scalar-relativistic PBE0 gives a pair of neutral Na atoms in vacuum (lowest-energy state found, with respect to the isolated atoms) (remark: not checked against measurements) a pair interaction energy at an interatomic distance of 0.35 Å of 846.2 eV, a pair interaction energy at an interatomic distance of 0.4 Å of 597.8 eV, a pair interaction energy at an interatomic distance of 0.45 Å of 435.2 eV, a pair interaction energy at an interatomic distance of 0.5 Å of 326.5 eV, a pair interaction energy at an interatomic distance of 0.6 Å of 201.9 eV and a pair interaction energy at an interatomic distance of 0.7 Å of 140.6 eV.

scalar-relativistic CCSD(T) gives a single gas-phase pair of neutral As and Au atoms (lowest-energy state found, with respect to the isolated atoms) (remark: not checked against measurements) a pair interaction energy at an interatomic distance of 1.1 Å of 133.8 eV, a pair interaction energy at an interatomic distance of 1.2 Å of 83.12 eV, a pair interaction energy at an interatomic distance of 1.3 Å of 51.57 eV, a pair interaction energy at an interatomic distance of 1.4 Å of 31.69 eV, a pair interaction energy at an interatomic distance of 1.5 Å of 19.02 eV and a pair interaction energy at an interatomic distance of 1.6 Å of 10.89 eV.

scalar-relativistic ωB97M-V gives a single gas-phase pair of neutral Ba and Bi atoms (lowest-energy state found, with respect to the isolated atoms) (remark: not checked against measurements; lacks spin-orbit coupling, which matters here) a pair interaction energy at an interatomic distance of 1.2 Å of 181.0 eV, a pair interaction energy at an interatomic distance of 1.3 Å of 125.3 eV, a pair interaction energy at an interatomic distance of 1.4 Å of 87.95 eV, a pair interaction energy at an interatomic distance of 1.5 Å of 62.19 eV, a pair interaction energy at an interatomic distance of 1.6 Å of 43.88 eV and a pair interaction energy at an interatomic distance of 1.8 Å of 21.58 eV.

scalar-relativistic Hartree-Fock gives an isolated pair of neutral Sc and Kr atoms (lowest electronic state found, relative to the separate atoms) (remark: not checked against measurements) a pair interaction energy at an interatomic distance of 2 Å of 5.029 eV, a pair interaction energy at an interatomic distance of 2.2 Å of 2.766 eV, a pair interaction energy at an interatomic distance of 2.4 Å of 1.641 eV, a pair interaction energy at an interatomic distance of 2.6 Å of 1.054 eV, a pair interaction energy at an interatomic distance of 2.8 Å of 0.726 eV and a pair interaction energy at an interatomic distance of 3 Å of 0.524 eV.

scalar-relativistic Hartree-Fock predicts that a single gas-phase pair of neutral Sr and I atoms (lowest-energy state found, with respect to the isolated atoms) (remark: not checked against measurements) has a pair interaction energy at an interatomic distance of 1.4 Å of 66.99 eV, a pair interaction energy at an interatomic distance of 1.5 Å of 48.99 eV, a pair interaction energy at an interatomic distance of 1.6 Å of 35.65 eV, a pair interaction energy at an interatomic distance of 1.8 Å of 18.20 eV, a pair interaction energy at an interatomic distance of 2 Å of 8.255 eV and a pair interaction energy at an interatomic distance of 2.2 Å of 2.684 eV.

scalar-relativistic Hartree-Fock predicts that a single gas-phase pair of neutral B and Ne atoms (lowest-energy state found, with respect to the isolated atoms) (remark: not checked against measurements) has a pair interaction energy at an interatomic distance of 2 Å of 0.651 eV, a pair interaction energy at an interatomic distance of 2.2 Å of 0.364 eV, a pair interaction energy at an interatomic distance of 2.4 Å of 0.198 eV and a pair interaction energy at an interatomic distance of 2.6 Å of 0.105 eV.

scalar-relativistic CCSD(T) gives a single gas-phase pair of neutral V and W atoms (lowest-energy state found, with respect to the isolated atoms) (remark: not checked against measurements; lacks spin-orbit coupling, which matters here; less sure, as one determinant describes the pair poorly) a pair interaction energy at an interatomic distance of 1.8 Å of -2.318 eV and a pair interaction energy at an interatomic distance of 2 Å of -2.600 eV.

scalar-relativistic Hartree-Fock gives a single gas-phase pair of neutral Ni and Mo atoms (lowest-energy state found, with respect to the isolated atoms) (remark: not checked against measurements) a pair interaction energy at an interatomic distance of 0.6 Å of 1015.9 eV, a pair interaction energy at an interatomic distance of 0.7 Å of 545.6 eV, a pair interaction energy at an interatomic distance of 0.8 Å of 308.2 eV, a pair interaction energy at an interatomic distance of 0.9 Å of 182.8 eV, a pair interaction energy at an interatomic distance of 1 Å of 112.4 eV and a pair interaction energy at an interatomic distance of 1.1 Å of 70.91 eV.

scalar-relativistic MP2 gives a single gas-phase pair of neutral In and La atoms (lowest-energy state found, with respect to the isolated atoms) (remark: not checked against measurements) a pair interaction energy at an interatomic distance of 2.8 Å of -1.387 eV.

scalar-relativistic LDA gives a single gas-phase pair of neutral Cu and Sb atoms (lowest-energy state found, with respect to the isolated atoms) (remark: not checked against measurements) a pair interaction energy at an interatomic distance of 0.3 Å of 9096.9 eV, a pair interaction energy at an interatomic distance of 0.35 Å of 6102.4 eV, a pair interaction energy at an interatomic distance of 0.4 Å of 4275.8 eV, a pair interaction energy at an interatomic distance of 0.45 Å of 3056.4 eV, a pair interaction energy at an interatomic distance of 0.5 Å of 2173.7 eV and a pair interaction energy at an interatomic distance of 0.6 Å of 1164.3 eV.

scalar-relativistic r2SCAN gives a single gas-phase pair of neutral Li and Ag atoms (lowest-energy state found, with respect to the isolated atoms) (remark: not checked against measurements) a pair interaction energy at an interatomic distance of 1.4 Å of 3.842 eV, a pair interaction energy at an interatomic distance of 1.5 Å of 2.024 eV, a pair interaction energy at an interatomic distance of 1.6 Å of 0.765 eV, a pair interaction energy at an interatomic distance of 1.8 Å of -0.737 eV and a pair interaction energy at an interatomic distance of 2 Å of -1.456 eV.

scalar-relativistic Hartree-Fock predicts that a single gas-phase pair of neutral P and Au atoms (lowest-energy state found, with respect to the isolated atoms) (remark: not checked against measurements) has a pair interaction energy at an interatomic distance of 2 Å of 0.062 eV.

scalar-relativistic Hartree-Fock predicts that a single gas-phase pair of neutral Ru and Sn atoms (lowest-energy state found, with respect to the isolated atoms) (remark: not checked against measurements) has a pair interaction energy at an interatomic distance of 0.8 Å of 613.5 eV, a pair interaction energy at an interatomic distance of 0.9 Å of 383.5 eV, a pair interaction energy at an interatomic distance of 1 Å of 249.4 eV, a pair interaction energy at an interatomic distance of 1.1 Å of 165.2 eV, a pair interaction energy at an interatomic distance of 1.2 Å of 110.1 eV and a pair interaction energy at an interatomic distance of 1.3 Å of 73.74 eV.

scalar-relativistic Hartree-Fock predicts that a single gas-phase pair of neutral Sr and Bi atoms (lowest-energy state found, with respect to the isolated atoms) (remark: not checked against measurements; lacks spin-orbit coupling, which matters here) has a pair interaction energy at an interatomic distance of 1.1 Å of 202.0 eV, a pair interaction energy at an interatomic distance of 1.2 Å of 138.9 eV, a pair interaction energy at an interatomic distance of 1.3 Å of 97.01 eV, a pair interaction energy at an interatomic distance of 1.4 Å of 68.46 eV, a pair interaction energy at an interatomic distance of 1.5 Å of 48.65 eV and a pair interaction energy at an interatomic distance of 1.6 Å of 34.80 eV.

scalar-relativistic ωB97M-V predicts that a single gas-phase pair of neutral He and Na atoms (lowest-energy state found, with respect to the isolated atoms) (remark: not checked against measurements) has a pair interaction energy at an interatomic distance of 1.2 Å of 4.402 eV, a pair interaction energy at an interatomic distance of 1.3 Å of 2.915 eV, a pair interaction energy at an interatomic distance of 1.4 Å of 1.966 eV, a pair interaction energy at an interatomic distance of 1.5 Å of 1.359 eV, a pair interaction energy at an interatomic distance of 1.6 Å of 0.969 eV and a pair interaction energy at an interatomic distance of 1.8 Å of 0.550 eV.

scalar-relativistic r2SCAN gives an isolated pair of neutral O and V atoms (lowest electronic state found, relative to the separate atoms) (remark: not checked against measurements) a pair interaction energy at an interatomic distance of 0.4 Å of 801.1 eV, a pair interaction energy at an interatomic distance of 0.45 Å of 586.1 eV, a pair interaction energy at an interatomic distance of 0.5 Å of 426.5 eV and a pair interaction energy at an interatomic distance of 0.6 Å of 223.8 eV.

scalar-relativistic MP2 gives an isolated pair of neutral Br and Mo atoms (lowest electronic state found, relative to the separate atoms) (remark: not checked against measurements) a pair interaction energy at an interatomic distance of 1.6 Å of 11.59 eV, a pair interaction energy at an interatomic distance of 1.8 Å of 2.537 eV, a pair interaction energy at an interatomic distance of 2 Å of -1.473 eV and a pair interaction energy at an interatomic distance of 2.2 Å of -3.021 eV.

scalar-relativistic PBE0 predicts that a single gas-phase pair of neutral Sb and Au atoms (lowest-energy state found, with respect to the isolated atoms) (remark: not checked against measurements) has a pair interaction energy at an interatomic distance of 1.5 Å of 35.60 eV, a pair interaction energy at an interatomic distance of 1.6 Å of 21.92 eV, a pair interaction energy at an interatomic distance of 1.8 Å of 7.174 eV, a pair interaction energy at an interatomic distance of 2 Å of 0.988 eV, a pair interaction energy at an interatomic distance of 2.2 Å of -1.434 eV and a pair interaction energy at an interatomic distance of 2.4 Å of -2.189 eV.

scalar-relativistic r2SCAN gives a single gas-phase pair of neutral Ge and Pb atoms (lowest-energy state found, with respect to the isolated atoms) (remark: not checked against measurements; lacks spin-orbit coupling, which matters here) a pair interaction energy at an interatomic distance of 1.1 Å of 135.9 eV, a pair interaction energy at an interatomic distance of 1.2 Å of 85.55 eV, a pair interaction energy at an interatomic distance of 1.3 Å of 54.25 eV, a pair interaction energy at an interatomic distance of 1.4 Å of 34.41 eV, a pair interaction energy at an interatomic distance of 1.5 Å of 21.62 eV and a pair interaction energy at an interatomic distance of 1.6 Å of 13.27 eV.

scalar-relativistic ωB97M-V gives a single gas-phase pair of neutral He and Be atoms (lowest-energy state found, with respect to the isolated atoms) (remark: not checked against measurements) a pair interaction energy at an interatomic distance of 0.05 Å of 1801.3 eV, a pair interaction energy at an interatomic distance of 0.07 Å of 1173.2 eV, a pair interaction energy at an interatomic distance of 0.1 Å of 724.0 eV, a pair interaction energy at an interatomic distance of 0.125 Å of 527.4 eV, a pair interaction energy at an interatomic distance of 0.15 Å of 403.5 eV and a pair interaction energy at an interatomic distance of 0.2 Å of 260.1 eV.

scalar-relativistic CCSD(T) predicts that an isolated pair of neutral He and Al atoms (lowest electronic state found, relative to the separate atoms) (remark: not checked against measurements) has a pair interaction energy at an interatomic distance of 2 Å of 0.489 eV, a pair interaction energy at an interatomic distance of 2.2 Å of 0.288 eV, a pair interaction energy at an interatomic distance of 2.4 Å of 0.162 eV, a pair interaction energy at an interatomic distance of 2.6 Å of 0.086 eV and a pair interaction energy at an interatomic distance of 2.8 Å of 0.042 eV.

scalar-relativistic PBE0 gives a single gas-phase pair of neutral Ar and Cd atoms (lowest-energy state found, with respect to the isolated atoms) (remark: not checked against measurements) a pair interaction energy at an interatomic distance of 0.25 Å of 9069.5 eV, a pair interaction energy at an interatomic distance of 0.3 Å of 6058.8 eV, a pair interaction energy at an interatomic distance of 0.35 Å of 4137.1 eV, a pair interaction energy at an interatomic distance of 0.4 Å of 2894.4 eV, a pair interaction energy at an interatomic distance of 0.5 Å of 1556.2 eV and a pair interaction energy at an interatomic distance of 0.6 Å of 915.3 eV.

scalar-relativistic r2SCAN predicts that a single gas-phase pair of neutral Nb and Te atoms (lowest-energy state found, with respect to the isolated atoms) (remark: not checked against measurements) has a pair interaction energy at an interatomic distance of 0.35 Å of 8358.5 eV, a pair interaction energy at an interatomic distance of 0.4 Å of 5733.7 eV, a pair interaction energy at an interatomic distance of 0.45 Å of 4110.0 eV, a pair interaction energy at an interatomic distance of 0.5 Å of 3055.0 eV, a pair interaction energy at an interatomic distance of 0.6 Å of 1763.6 eV and a pair interaction energy at an interatomic distance of 0.7 Å of 1028.2 eV.

scalar-relativistic CCSD(T) predicts that a single gas-phase pair of neutral Cl and Co atoms (lowest-energy state found, with respect to the isolated atoms) (remark: not checked against measurements) has a pair interaction energy at an interatomic distance of 1.8 Å of -2.286 eV.

scalar-relativistic LDA predicts that an isolated pair of neutral Fe and Pd atoms (lowest electronic state found, relative to the separate atoms) (remark: not checked against measurements) has a pair interaction energy at an interatomic distance of 0.3 Å of 7693.2 eV, a pair interaction energy at an interatomic distance of 0.35 Å of 5165.7 eV, a pair interaction energy at an interatomic distance of 0.4 Å of 3587.4 eV, a pair interaction energy at an interatomic distance of 0.45 Å of 2566.2 eV, a pair interaction energy at an interatomic distance of 0.5 Å of 1886.9 eV and a pair interaction energy at an interatomic distance of 0.6 Å of 1010.4 eV.

scalar-relativistic LDA predicts that an isolated pair of neutral Be and Sr atoms (lowest electronic state found, relative to the separate atoms) (remark: not checked against measurements) has a pair interaction energy at an interatomic distance of 0.35 Å of 955.8 eV, a pair interaction energy at an interatomic distance of 0.4 Å of 687.8 eV, a pair interaction energy at an interatomic distance of 0.45 Å of 503.0 eV, a pair interaction energy at an interatomic distance of 0.5 Å of 375.3 eV, a pair interaction energy at an interatomic distance of 0.6 Å of 222.6 eV and a pair interaction energy at an interatomic distance of 0.7 Å of 141.3 eV.

scalar-relativistic LDA predicts that an isolated pair of neutral K and I atoms (lowest electronic state found, relative to the separate atoms) (remark: not checked against measurements) has a pair interaction energy at an interatomic distance of 1.2 Å of 86.79 eV, a pair interaction energy at an interatomic distance of 1.3 Å of 59.75 eV, a pair interaction energy at an interatomic distance of 1.4 Å of 41.30 eV, a pair interaction energy at an interatomic distance of 1.5 Å of 29.00 eV, a pair interaction energy at an interatomic distance of 1.6 Å of 20.42 eV and a pair interaction energy at an interatomic distance of 1.8 Å of 9.336 eV.

scalar-relativistic ωB97M-V predicts that a single gas-phase pair of neutral C and Cs atoms (lowest-energy state found, with respect to the isolated atoms) (remark: not checked against measurements) has a pair interaction energy at an interatomic distance of 0.45 Å of 946.8 eV, a pair interaction energy at an interatomic distance of 0.5 Å of 707.4 eV, a pair interaction energy at an interatomic distance of 0.6 Å of 408.7 eV, a pair interaction energy at an interatomic distance of 0.7 Å of 250.4 eV, a pair interaction energy at an interatomic distance of 0.8 Å of 161.4 eV and a pair interaction energy at an interatomic distance of 0.9 Å of 106.8 eV.

scalar-relativistic LDA predicts that a single gas-phase pair of neutral Co and Bi atoms (lowest-energy state found, with respect to the isolated atoms) (remark: not checked against measurements) has a pair interaction energy at an interatomic distance of 0.8 Å of 488.7 eV and a pair interaction energy at an interatomic distance of 0.9 Å of 301.6 eV.

scalar-relativistic PBE0 gives a single gas-phase pair of neutral P and S atoms (lowest-energy state found, with respect to the isolated atoms) (remark: not checked against measurements) a pair interaction energy at an interatomic distance of 0.4 Å of 1158.8 eV, a pair interaction energy at an interatomic distance of 0.45 Å of 840.7 eV, a pair interaction energy at an interatomic distance of 0.5 Å of 621.1 eV, a pair interaction energy at an interatomic distance of 0.6 Å of 360.8 eV, a pair interaction energy at an interatomic distance of 0.7 Å of 225.7 eV and a pair interaction energy at an interatomic distance of 0.8 Å of 149.0 eV.

scalar-relativistic CCSD(T) predicts that a single gas-phase pair of neutral Ba and W atoms (lowest-energy state found, with respect to the isolated atoms) (remark: not checked against measurements) has a pair interaction energy at an interatomic distance of 0.4 Å of 8697.4 eV, a pair interaction energy at an interatomic distance of 0.8 Å of 814.7 eV, a pair interaction energy at an interatomic distance of 0.9 Å of 505.0 eV, a pair interaction energy at an interatomic distance of 1 Å of 321.2 eV and a pair interaction energy at an interatomic distance of 1.1 Å of 207.0 eV.

scalar-relativistic r2SCAN gives a single gas-phase pair of neutral Cs and Pt atoms (lowest-energy state found, with respect to the isolated atoms) (remark: not checked against measurements; lacks spin-orbit coupling, which matters here) a pair interaction energy at an interatomic distance of 2 Å of 0.033 eV, a pair interaction energy at an interatomic distance of 2.2 Å of -2.079 eV and a pair interaction energy at an interatomic distance of 2.4 Å of -2.665 eV.